Simulation summary

## SrTi$_{0.25}$Ge$_{0.75}$O$_3$/La$_{0.5}$Y$_{0.5}$ScO$_3$ heterostructure on SrTiO$_3$(001)
a dielectric-dependent hybrid+SOC results
valence-band edge of SrTi$_{0.25}$Ge$_{0.75}$O$_3$ above that of La$_{0.5}$Y$_{0.5}$ScO$_3$: 0.012 eV
computed band gap of SrTi$_{0.25}$Ge$_{0.75}$O$_3$: 4.123 eV
computed band gap of La$_{0.5}$Y$_{0.5}$ScO$_3$: 6.366 eV

## cubic Si(100) covered by monoclinic Bi$_2$O$_3$(10$\bar{1}$)
r2SCAN+rVV10 results
work of separation W$_{sep}$: 1.40 J/m^2
shortest interatomic distance across the interface: 1.64 Å
interface dipole barrier: -1.53 eV

## Fm-3m SnTe(111) on P3121 Se(10-10)
r2SCAN+rVV10 results
work of separation W$_{sep}$: 0.35 J/m^2
shortest interatomic distance across the interface: 2.79 Å
interface dipole barrier: -0.41 eV

## InP(110) covered by Ni$_2$B
r2SCAN with HSE06 band edges results
remark: this method failed its lab check
n-type Schottky barrier height: 0.25 eV
p-type Schottky barrier height: 1.09 eV

## D019 Ti$_3$Al(0001)/orthorhombic ScAlN$_2$(100) [wurtzite (11-20)] interface
r2SCAN+rVV10 with HSE06 band edges results
remark: this method failed a lab check: a barrier's change between two metals on one substrate
n-type Schottky barrier height: 1.31 eV
p-type Schottky barrier height: 2.90 eV

## Tl(0001) in contact with monazite-structured LaPO$_4$(001)
r2SCAN+rVV10 results
interlayer distance at the interface: 2.29 Å

## BiAlxY1−xO3 (x = 0.75)/SrSnxTi1−xO3 (x = 0.5) heterojunction, (001) orientation, at the in-plane lattice constant of SrTiO3
a dielectric-dependent hybrid+SOC results
remark: this method failed a lab check: barrier for electrons
conduction-band edge of SrSn$_{0.5}$Ti$_{0.5}$O$_3$ above that of BiAl$_{0.75}$Y$_{0.25}$O$_3$: 1.034 eV

## cubic CaS(100) covered by tetragonal MnO$_2$(100)
r2SCAN+rVV10 results
work of separation W$_{sep}$: 0.56 J/m^2
shortest interatomic distance across the interface: 2.42 Å
interface dipole barrier: 2.05 eV

## Zn(0001)/single-layer h-BN
r2SCAN+rVV10 results
ideal work of separation (unrelaxed): 0.324 J/m^2
equilibrium interlayer distance d$_{eq}$: 3.518 Å
contact work function: 4.225 eV
shift of the vacuum level caused by the 2D overlayer: -0.425 eV

## P in place of Ge or Si at the interface of Ge on Si(111), 1.95×10¹⁴ per cm²
HSE06 results
energy on the substitutional site in the interior of Si relative to the main interface site: -0.02 eV
energy for Si-site substitution in the third atomic layer of Si with respect to the main interfacial site: 0.00 eV
E(Si site, 2nd atomic layer of Si) − E(main interface site): 0.04 eV
energy on the substitutional site in the interior of Ge relative to the main interface site: 0.31 eV

## Cd$_{0.1875}$Mg$_{0.8125}$S$_{0.3125}$Se$_{0.6875}$/Zn$_{0.75}$Mg$_{0.25}$S$_{0.5625}$Se$_{0.4375}$ heterostructure on GaAs(001)
HSE06+SOC results
conduction-band edge of Zn$_{0.75}$Mg$_{0.25}$S$_{0.5625}$Se$_{0.4375}$ above that of Cd$_{0.1875}$Mg$_{0.8125}$S$_{0.3125}$Se$_{0.6875}$: 0.040 eV
valence-band edge of Cd$_{0.1875}$Mg$_{0.8125}$S$_{0.3125}$Se$_{0.6875}$ above that of Zn$_{0.75}$Mg$_{0.25}$S$_{0.5625}$Se$_{0.4375}$: -0.177 eV
computed band gap of Cd$_{0.1875}$Mg$_{0.8125}$S$_{0.3125}$Se$_{0.6875}$: 3.046 eV
computed band gap of Zn$_{0.75}$Mg$_{0.25}$S$_{0.5625}$Se$_{0.4375}$: 2.909 eV

## a-SiO$_2$/largely crystalline HfO$_2$ with a layer of (Gd,Ra)O$_x$, Gd:Ra = 75:25
r2SCAN results
remark: a learned potential made the glass
shift in threshold voltage: -0.665 V
added thickness: 2.961 Å
excess energy per cation over the crystalline oxide: -0.449 eV